DFT results

compound & case & method & remark & core-level Mo 3d5/2 binding energy (from the Fermi level, calibrated to one measured line) [eV] & core-level Mo 3d5/2 binding-energy shift (relative to the substrate's own line) [eV] \\
\hline
clean (110) surface of molybdenum & surface Mo atom (bonded to 10 Mo, and to N and Ti of the adsorbate; 0.2 Å above the adsorbate-free surface's top heavy atom) beside intact adsorbed Ti(NMe2)4, adsorbate coverage of 0.89 per nm² & PBEsol ΔSCF on r2SCAN+rVV10 geometries & its lab check passed, but had no case like this & 227.72 & -0.18 \\